zirconium manganese germanide (ZrMnGe) (I4/mmm) | PET-OMat-S (machine-learned potential) | E_form: -0.6 eV/atom
U2Pt2In intermetallic (P42/mnm), (100)-oriented surface, 14.8 Å thick film | LDA | electronic density of states near the Fermi level (within about 0.2 eV): 2.330 states/eV per atom | spin polarization ratio near the Fermi energy: 42.73 % | maximum atom-resolved spin moment: 1.989 Bohr magnetons
rorisite (CaFCl) (P4/nmm), neutral F vacancy, under +1.2% of biaxial strain in the (001) plane, 24-atom cell | r2SCAN+rVV10 | net magnetic moment of the simulation cell (spin only): 1 Bohr magnetons | maximum atom-resolved spin moment: 0.042 Bohr magnetons
MgHf2In3 (Cmmm), (100) surface, 6.2 Å film | r²SCAN | E_vac − EF: 4.1 eV
YAgOSe (R-3m), (11-20) surface, 5.9 Å film | r²SCAN (remark: doubtful: the cells may differ in a second way, such as a distortion that only some of them made, so their differences needn't come from the stated change) | ionization potential: 5.0 eV
AlBAs2 (R3m), (11-20) surface, 7.3 Å film | r²SCAN | ionization potential: 5.4 eV
strontium arsenide (Sr3As2) (Immm) | GGA-PBEsol | E_form: -1.0 eV/atom [observed: Sr3As2 (phase not stated): formation enthalpy = -147.3 kcal/mol (298 K)]
vanadium selenide (V2Se3) (P-1), (001)-oriented surface, 7.8 Å thick film | GGA-PBEsol (remark: not the ground state) | E_vac − EF: 4.8 eV
zirconium niobium nitride (ZrNb2N3) (R32) | HSE | electronic density of states near the Fermi level (within about 0.4 eV): 0.261 states/eV per atom
zirconium tantalum carbide (Zr3Ta2C5) (C2/m) | r²SCAN | electronic density of states near the Fermi level (within about 0.4 eV): 0.245 states/eV per atom
LaScCu4 intermetallic (Cmmm), iron incorporated on the copper sublattice, on 1 of 16 sublattice sites | HSE | electronic density of states near the Fermi level (within about 0.4 eV): 0.564 states/eV per atom | spin polarization ratio near the Fermi energy: -2.34 % | net magnetic moment of the simulation cell (spin only): 2.395 Bohr magnetons | maximum atom-resolved spin moment: 3.095 Bohr magnetons
lanthanum lead sulfide (La5Pb3S) (P63/mcm), neutral sulfur self-interstitial, supercell size: 36 atoms | vdW-DF3-opt2 | electronic density of states near the Fermi level (within about 0.4 eV): 0.689 states/eV per atom
La2ScRh4Si3 (C222), Ag substituting for Rh (site 2 of 3), 1 in 12 | r²SCAN | substitution energy: 2.3 eV
Ti4Cu5Ag (Cmmm) | GGA-PBEsol | electronic density of states near the Fermi level (within about 0.4 eV): 0.889 states/eV per atom | spin polarization ratio near the Fermi energy: 1.16 % | maximum atom-resolved spin moment: 0.310 Bohr magnetons
yttrium hafnium oxide (Y2HfO5) (Cmcm), (001)-oriented surface, 16.1 Å thick film | GGA-PBEsol | E_surf: 1.4 J/m²
Y2CoNi3Si3Ge (P-4m2) | r²SCAN | electronic density of states near the Fermi level (within about 0.4 eV): 0.422 states/eV per atom | spin polarization ratio near the Fermi energy: 3.97 % | maximum atom-resolved spin moment: 1.002 Bohr magnetons | ΔH_mix relative to Y2CoNi3Ge4 (P-4m2) and Y2CoNi3Si4 (P-4m2): 8.250 meV per atom